Computed values

Crystal, Symmetry, Method, Refractive index at long wavelengths, Electronic permittivity, Refractive index at 589 nm, Birefringence at long wavelengths, Birefringence at 589 nm, Abbe number
cesium strontium magnesium fluoride (Cs4SrMg3F12), R-3m, r2SCAN shifted to the HSE06 gap, 1.48, 2.18, 1.49, 0.003, 0.003, 95
cesium rubidium plutonium oxide (Cs2Rb3PuO6), C2/m, r2SCAN shifted to the HSE06 gap, 1.87, 3.52, 1.94, 0.010, 0.014, 15